compound; system; theory; remark; result
clean Ni(111); ordered monolayer of the phosphonic acid C6H7O3P (R-PO(OH)2 → RPO3H* + ½ H2, R = phenyl), 3.85 molecules per nm², 2 per cell; optB88-vdW on rev-vdW-DF2 geometries; "this kind of calculation missed its lab check; such changes were mostly too negative; noisy by about 0.05 eV"; overlayer-induced change in work function ΔW -1.81 eV
gas-phase oxidative addition Ru(Me-amd)2(CO) + CH3CH2I → Ru(Me-amd)2(C2H5)I(CO); Me-amd: N,N'-dimethylacetamidinate; transition-state theory with Eckart tunneling on ωB97M-V//ωB97X-D3(BJ); "this method missed its lab check on rates; may be far slower at low pressure; backside and radical paths weren't searched"; "log₁₀[k_∞(100 °C)/(cm³ molec⁻¹ s⁻¹)] -25.3; log₁₀[k_∞(200 °C)/(cm³ molec⁻¹ s⁻¹)] -23.4; log₁₀[k_∞(300 °C)/(cm³ molec⁻¹ s⁻¹)] -22.0; log₁₀[k_∞(400 °C)/(cm³ molec⁻¹ s⁻¹)] -21.1"
inward H diffusion at the δ-Ni2Si(100) surface with Ni termination; axes b < a < c, the most weakly bound atom of an adsorbed layer of 9.6 H atoms/nm² (5 per cell), with the others left on the surface, from its most stable site on the surface to that up to 2.15 Å deep, no tunneling; BEEF-vdW + harmonic transition-state theory on rescaled rev-vdW-DF2 geometries and vibrations; "not checked against measurements; metastable, as a structure with two adatoms bonded lies lower"; "lg(k/s⁻¹) at 200 °C 0.5; lg(k/s⁻¹) at 300 °C 2.7; lg(k/s⁻¹) at 400 °C 4.3"
amorphous Ga-Zn-O with Ga:Zn = 1:1; "O atom (neighbours Ga at 1.92 Å (which has 4 O), Ga at 1.94 Å (4 O), Ga at 2.02 Å (4 O), Zn at 2.05 Å (4 O); 3.96 Å from the defect) at an O vacancy (charge +2; the missing O was bonded to 2 Ga and 1 Zn; nearest metals Ga at 2.0 Å, Ga at 2.1 Å, Zn at 2.5 Å, Ga at 3.3 Å and Ga at 3.4 Å), 1 eV broadening, energy scale calibrated to ZnO's measured peak"; r2SCAN with half a core hole; "such values missed their lab check; a learned potential made the glass"; "O K-edge XANES onset energy at σ = 0.25 Mb 533.21 eV; O K-edge absorption centroid position in the 528–548 eV window 539.26 eV; O K-edge NEXAFS peak position (1st of 2) 535.5 eV; O K-edge photoabsorption peak location (no. 2 of 2) 538.5 eV"